Simulation summary

GaAlNP (Pmc2₁) was studied in HSE06 hybrid DFT, where its computed electronic band gap equals 1.10 eV.